First-principles data

Task: estimate the HSE result for spinel Mg2O4V.
Answer: magnetic moment 0.1 μB/atom